First-principles data

| compound | space group | theory | result |
|---|---|---|---|
| hexagonal FeGe | P6/mmm | r2SCAN | Fe-site Vzz -4.37 ×10²¹ V/m²; Fe quadrupolar asymmetry parameter ηQ 0.61 |
| CoTa2Se6 | P-1 | r2SCAN+rVV10 | shear modulus G 20.9 GPa; Young's modulus 53.4 GPa; Poisson ratio 0.28; mass per unit volume 7.52 g cm⁻³; bulk modulus 30.6 GPa; universal elastic anisotropy index 5.6 |
| Sr2Ir4ZnSn3 | P-4m2 | r2SCAN | bulk resistivity times mean free path along the axis where the product is largest 30.2 ×10⁻¹⁶ Ω m² |
| fresnoite-type Rb2V3O8 | - | HSE06 | largest sphere-integrated V moment magnitude 0.68 μ_B |
| MoPd12Zn3 | P4/mmm | r2SCAN | average Mo Bader charge 1.10 e; average Pd Bader charge -0.23 e; average Zn Bader charge 0.56 e |
| Mg8CuGa2 | C2/m | r2SCAN | unscreened plasma energy of the conduction electrons 5.44 eV; minimum Drude plasma frequency over polarization directions 5.23 eV; first (lowest) plasmon energy 12.12 eV; plasmonic figure of merit −ε′/ε″ at 633 nm 0.73; solar-weighted absorptance of an optically thick sample 24 %; T_lum (film thickness 10 nm) 13 % |
| Hf3Ru2Pt | P4/mmm | r2SCAN | Hf–Ru nearest-neighbor distance 2.80 Å; Hf–Pt nearest-neighbor distance 2.87 Å |
| Sn4SI6 | C2/m | r2SCAN+rVV10 | occupied I 5p band center relative to the valence band maximum -2.20 eV |